Simulation summary

compound; symmetry; case; functional; remark; result
clean (111) surface of rhodium; -; "C atom (in CH3; bonded to 3 H, and to 3 Rh of the surface) of reacted GaMe3 (split into CH3Ga (on Rh) and 2 × CH3 (on Rh)), surface coverage 1.01 nm⁻²"; r²SCAN on r²SCAN+rVV10 geometries; other products may be lower; "Bader atomic charge q(C) in the electronic ground state -0.38 e; final-state Bader charge of C, including the core-hole charge -1.16 e; screening electrons gained by the adsorbate with the core hole (Bader count, which overstates charge transfer) 0.75"
TaSi2; P6222; randomly placed Ta vacancies, 12.2 per 100 lattice sites, or 37% of the Ta sites; GGA-PBEsol; -; "typical d_NN(Ta–Ta) 3.12 angstrom; typical separation of Ta from its nearest Si neighbour 2.57 angstrom; typical d_NN(Si–Si) 2.50 angstrom"
dissociative ionization of gas-phase BrNO by electron impact to give NO⁺ + Br + 2e⁻; -; -; CCSD(T)//ωB97X-D3(BJ); not checked against measurements; thermochemical threshold E_th(0 K) 10.30 eV
molybdenum mononitride; Pnma; Ru diffusion by exchange with a vacancy, replacing molybdenum, paired with a molybdenum vacancy, axes b < c < a, rich limits from the pure elements or spontaneous vacancy formation, competing compounds not considered; PBEsol on r²SCAN geometries; "the same calculation in r2SCAN missed its lab check; the perfect host can distort, which makes this less sure; a lower path may be missing; diffusion in real samples may be far faster"; "activation energy of diffusion with equilibrium vacancies, Mo-rich 3.95 eV; activation energy of diffusion with equilibrium vacancies, N-rich 2.88 eV"
amorphous InGaZnO4; -; "O atom (bonded to 2 In, 1 Ga and 1 Zn; 2.77 Å from the defect) at an O vacancy holding one H (charge +1; as H on metal; the missing O was bonded to 3 In; nearest metals In at 2.0 Å, In at 2.1 Å, In at 2.3 Å, Zn at 3.1 Å and In at 3.1 Å)"; r²SCAN; "not checked against measurements; a learned potential made the glass; without the cell's charged background, about 0.2 eV higher per unit of positive charge; with the core hole its sign may differ"; "O 1s XPS binding energy shift (initial-state approximation) referenced to the mean of all O sites in the defect-free film 0.36 eV; change in the atom's initial-state O 1s binding energy on introducing the defect 0.01 eV"
(0001) face of bare ruthenium; -; ordered monolayer of the thiol C11H24OS (R-SH → RS* + ½ H2, R = 11-hydroxyundecyl), coverage 3.97 molecules nm⁻², 1 per surface cell; optB88-vdW on rev-vdW-DF2 geometries; "this kind of calculation missed its lab check; such changes were mostly too negative; noisy by about 0.05 eV"; work function shift relative to the uncoated surface -2.88 eV
Cd–Tl pair (neutral atoms, isolated); -; lowest-lying state found, central collision (b = 0), energy in the centre-of-mass frame; scalar-relativistic MP2; not checked against measurements; distance of closest approach at 300 eV 1.024 angstrom
diamond (carbon); -; Sc substitutional (ScC), lowest-energy configuration for each charge state; HSE; -; "change in defect formation energy at -1.5% volumetric strain under hydrostatic deformation, charge state 0 570 meV; change in defect formation energy at +1.5% volumetric strain under hydrostatic deformation, charge state 0 -561 meV; strain-induced change in formation energy of the defect in charge state 0, most favourable orientation, (001) biaxial strain of -2% 1252 meV; strain-induced change in formation energy of the defect in charge state 0, most favourable orientation, (001) biaxial strain of +2% -1439 meV; formation enthalpy change of the defect in charge state 0 with uniaxial loading along [110] to -1% strain, preferred orientation 204 meV; formation enthalpy change of the defect in charge state 0 with uniaxial loading along [110] to +1% strain, preferred orientation -486 meV"
bilayer of WSSe (S-W-Se from the bottom) on WSSe (Se-W-S from the bottom) midway between AbA BcB and AbA CaC stacking; -; site letters run upward through the stack, cations lowercase and anions uppercase; HSE06-D3(BJ) on r²SCAN+rVV10 geometries; "not checked against measurements; sensitive to the layer spacing, which this method didn't relax"; ΔE relative to AbA BcB stacking 26.43 meV per unit cell
Mo(110) with one threefold-site O atom per two top-layer Mo atoms (2×1 periodicity); -; "O atom (in C6H15O3Si; bonded to C and Si, and to Mo of the surface) of reacted Si(OEt)4 (split into C6H15O3Si (on Mo and O) and C2H5O (on Mo)), surface coverage 0.89 nm⁻²"; RPBE ΔSCF on r²SCAN+rVV10 geometries; "not checked against measurements; other products may be lower"; core-level O 1s binding-energy shift (relative to O bonded to C and Si in gaseous Si(OEt)4, after adding the adsorbate-free surface's work function) 0.16 eV
elemental silver; Fm-3m; freestanding 1.42 nm thick membrane with (111) surface orientation, made, d = 6 ML, current parallel to [10-1], T = 300 K; r²SCAN; not checked against measurements; "conductance per unit width in the ballistic limit 16.7 G₀/nm; Sharvin conductance per unit cross section G_Sh/A 0.912 ×10¹⁵ S/m²; area-normalized ballistic conductance relative to bulk 1.01; conductivity ratio σ/σ_bulk assuming equal, constant relaxation times 0.965"
gas-phase dissociation GeMe3(SMe) → GeMe3 + SMe; -; -; PBE0-D3(BJ)//ωB97X-D3(BJ); not checked against measurements; energy required to break the bond at T = 0 K 3.32 eV
formation of H2O and SiF(OH)(SiH3)(OSiH3) from H2O2 and SiF(OH)(SiH3)2 in aqueous solution; -; 1 M undissociated species in pure water, implicit solvent only; ωB97M-V/SMD//B3LYP-D4; checked against only a few measurements; "reaction free energy at 25 °C -547.4 kJ/mol; electronic energy change of the reaction -563.2 kJ/mol"
the gas-phase dissociative ionization e⁻ + MoO2I2 → MoO2I + I⁺ + 2 e⁻; -; -; ωB97M-V//ωB97X-D3(BJ); "not checked against measurements; includes a large, rough spin-orbit shift"; thermochemical threshold E_th(0 K) 12.98 eV
Ru2Si; Pnma; 0.2 at% Si above stoichiometry; PBEsol + dilute-defect thermodynamics; "the same calculation in r2SCAN missed its lab check on diffusion in compounds; a lower path may exist"; "effective activation energy for diffusion along b via the Ru antisite-vacancy pair at 300 °C (formation + migration) 8.76 eV; effective activation energy for diffusion along b via the Si antisite-vacancy pair at 300 °C (formation + migration) 2.50 eV; total effective activation energy along b for diffusion by vacancy pairs (divacancies) at 300 °C, formation plus migration 6.08 eV; effective Arrhenius activation energy at 300 °C for interstitial diffusion of Si along [010], defect formation included 3.28 eV"
wurtzite GaN; P63mc; Sn on Ga's site next to interstitial F, charge 0, atom: F with 5 Ga at 2.00 to 2.60 Å, 1 Sn at 2.04 Å and 6 N at 2.30 to 2.48 Å, part of the defect; r²SCAN ΔSCF; such values missed their lab check, which had only other elements; "ΔE_B(F 1s) relative to F_N (q = +2) -2.68 eV; initial-state component of the F 1s XPS chemical shift, referenced to fluorine substituting for nitrogen in the +2 charge state -3.28 eV; final-state contribution to the F 1s core-level shift relative to F on the N site in charge state +2 0.60 eV"
interstitial boron in a stack of amorphous Al2O3 sandwiched between Mo(110) electrodes; -; 1.6 Å from the terminating plane of the electrode at interface 1, density per area 8.9×10¹³ cm⁻²; GGA-PBEsol; "one site in one model; includes a wider rearrangement of the stack; another form of the defect shifts it differently; only its sign was checked against measurements"; Δφ_bn (positive if EWF rises) -0.15 eV
NH2/H-terminated Si(100)-(2×1) (one of each per dimer, all NH2 on the same side of the dimer row); -; band of the antisymmetric N-H stretch of NH2 bonded to Si (2 modes per cell) at the reacting site after the step N-H* + HfCl4 → N-HfCl3* + HCl, simulation cell of 1.2 nm²; r²SCAN+rVV10; the product may have lower forms; "harmonic vibrational frequency (intensity-weighted average) 3579 cm-1; anharmonic frequency (Morse estimate) 3420 cm-1; harmonic wavenumber with deuterium substituted for hydrogen 2637 cm-1"
amorphous indium zinc oxide with an atomic In:Zn ratio of 1:5; -; "Zn atom (neighbours O at 1.92, 1.93, 1.99 and 2.00 Å; H at 2.12 Å; nearest metal Zn at 2.69 Å; 2.12 Å from the defect) at interstitial H (charge 0; as H on metal; nearest metals Zn at 1.7 Å, Zn at 1.8 Å, Zn at 2.1 Å, Zn at 3.0 Å and Zn at 3.1 Å)"; HSE06 on r²SCAN geometries; "a learned potential made the glass; the structure isn't a minimum in HSE06; this form is never the stable one in HSE06"; "s contribution to the local spin moment in the PAW sphere -0.007 electrons; p-projected spin density integrated over the atomic PAW sphere -0.007 electrons; on-site d spin population (PAW sphere) 0.027 electrons"
aqueous oxidation of the Si-H bond of SiH(SiH3)2-H (a cluster model of silicon) by H2O2 with F⁻; -; nonconcerted oxidation, 3 additional explicit H₂O, 1 M preformed etchant complex; PBE0-D3(BJ)/SMD//B3LYP-D4; this method missed its lab check; "effective activation Gibbs energy at 25 °C (maximum rise above the lowest preceding minimum, reactants included) 109.5 kJ/mol; log10 of the Eyring rate constant per bond (s⁻¹) at 25 °C and 1 M preassociated etchant -6.4"
gaseous WHCl2; -; name: dichlorohydridotungsten; B2GP-PLYP-D3(BJ)//ωB97X-D3(BJ); not checked against measurements; "IE_v 8.30 eV; adiabatic ionization energy 8.03 eV; vertical electron affinity EA_v 1.34 eV; AEA 1.71 eV; anion VDE 2.17 eV"
B-O bond-breaking reaction in wet etching of borosilicate glass (modeled as a B(OH)F-OSi(OH)3 cluster) by aqueous H3PO4; -; plus 3 explicit H2O, etchant conc. 1 M, proceeding associatively; PBE0-D3(BJ)/SMD//B3LYP-D4; "this method missed its lab check; the change with temperature is unreliable"; "log10 of the Eyring rate constant per bond (s⁻¹) at 80 °C and 1 M etchant 5.1; log10 of the Eyring rate constant per bond (s⁻¹) at 160 °C and 1 M etchant 4.4"
amorphous phase of In-Ga-Zn-O with 1:3:2 cation stoichiometry; -; "O atom (bonded to 1 In and 2 Ga; 3.93 Å from the defect) at interstitial H (charge +1; as a hydroxyl; nearest metals Zn at 2.4 Å, Zn at 2.5 Å, In at 2.6 Å, Ga at 2.6 Å and In at 2.7 Å)"; r²SCAN; "not checked against measurements; a learned potential made the glass; without the cell's charged background, about 0.2 eV higher per unit of positive charge; with the core hole its sign may differ"; "O 1s XPS binding energy shift (initial-state approximation) referenced to the mean of all O sites in the defect-free film 0.26 eV; change in the atom's initial-state O 1s binding energy on introducing the defect 0.07 eV"
amorphous phase of In-Ga-Zn-O with 1:1:2 cation stoichiometry; -; "O atom (bonded to 1 In, 1 Ga and 1 Zn; 2.80 Å from the defect) at an O vacancy (charge 0; the missing O was bonded to 1 Ga and 3 Zn; nearest metals Ga at 1.4 Å, Zn at 1.7 Å, Zn at 2.0 Å, Zn at 2.2 Å and In at 2.9 Å)"; HSE06 on r²SCAN geometries; "such values missed their lab check; a learned potential made the glass"; ¹⁷O QCC (C_Q) 4.93 MHz
[VCl2(H2O)4]⁺/⁰ couple in water; -; -; PBE0-D3(BJ)/SMD//B3LYP-D4 with 12 explicit outer waters; the method's mean absolute error on like measurements is 0.19 V; standard reduction potential vs. SHE -0.08 V
bare tungsten(110); -; "reaction Hf(MeCp)2Me(OMe) → C14H19HfO* + H* (by C-H scission; Hf(MeCp)2Me(OMe) = methoxo(methyl)bis(methylcyclopentadienyl)hafnium) at a full inhibitor layer of acetic acid (bound by AcOH → C2H3O2* + ½ H2; 7.4 per nm²), 1.48 nm² slab cell, gas phase at 10 Pa"; transition-state theory on rev-vdW-DF2//r²SCAN+rVV10; "not checked against measurements; from a constrained structure, not a true saddle; its electronic state is in doubt; the final products' energy is unknown; the inhibitors move aside, over an unknown barrier; with estimated vibrations"; "common logarithm of the net per-site reaction rate in s⁻¹ at 150 °C, competition from other reactions ignored -55.3; common logarithm of the net per-site reaction rate in s⁻¹ at 250 °C, competition from other reactions ignored -45.5; common logarithm of the net per-site reaction rate in s⁻¹ at 350 °C, competition from other reactions ignored -38.9"
gas-phase protolysis Rh(acac)(cod) + HCOOH → Rh(HCOO)(cod) + Hacac; -; Hacac: acetylacetone (enol), acac: acetylacetonate, cod: 1,5-cyclooctadiene; ωB97M-V//ωB97X-D3(BJ); this method missed its lab check on transition metals' reaction enthalpies; "heat of reaction ΔH at 298 K 39.6 kJ/mol; Δ_rG(100 °C, 1 bar) 32.3 kJ/mol; Δ_rG(200 °C, 1 bar) 30.0 kJ/mol; Δ_rG(300 °C, 1 bar) 27.7 kJ/mol; Δ_rG(400 °C, 1 bar) 25.4 kJ/mol"
SiH2Cl2 + HCOOH → SiH2ClOCHO + HCl TS (protolysis, gas phase); -; singlet PES; ωB97X-D3(BJ); -; "magnitude of the imaginary vibrational frequency 148 cm-1; Hirshfeld partial charge summed over the first reactant's atoms -0.24 e"
the gas-phase dissociative ionization e⁻ + GaMe2(OCH2CF3) → GaMe2 + OCH2CF3⁺ (rearranged) + 2 e⁻; -; -; r²SCAN-D4//ωB97X-D3(BJ); not checked against measurements; thermochemical threshold E_th(0 K) 12.05 eV
wurtzite AlN with Lu on 8.33% of the cation sites; -; (0001) film at +1% biaxial strain, one quasi-random Al44Lu4N48 cell; r²SCAN+rVV10; -; "mean Born effective charge of aluminum at right angles to the c axis 2.56 e; mean Z*_∥(Al), parallel to c 2.72 e; mean Born effective charge of lutetium at right angles to the c axis 2.81 e; mean Z*_∥(Lu), parallel to c 3.15 e; mean Born effective charge of nitrogen at right angles to the c axis -2.58 e; mean Z*_∥(N), parallel to c -2.76 e"
amorphous indium zinc oxide with an atomic In:Zn ratio of 1:1; -; In atom (bonded to 6 O at 2.09 to 2.38 Å), pristine, quenched model 2; r²SCAN with semicore states; "such values missed their lab check, which had only other elements; a learned potential made the glass"; ¹¹⁵In nuclear quadrupole coupling constant (C_Q) -135 MHz
alpha-quartz SiO2; P3221; Hf on Si's site next to interstitial H, charge 0, spin 1/2, about C1 symmetry, nucleus: Si with 4 O at 1.60 to 1.62 Å, 3.7 Å from the atom with the most spin; PBEsol on HSE06 geometries; "this charge is never the stable one; the isotropic part lacks core polarization"; "isotropic hyperfine constant a(²⁹Si) -7.78 MHz; ²⁹Si anisotropic HFCC A_aniso (A∥ = A_iso + 2A_aniso) -0.93 MHz"